Calculated properties

Formula  Functional  Work of separation [J/m²]  Shortest distance across [Å]  Interface dipole [eV]
Ag2BaS2(0001)/MoO3(100)  r2SCAN+rVV10  0.40  2.35  -1.26
K2SiF6(110)/La2Si2O7(011)  r2SCAN+rVV10  0.81  2.59  1.69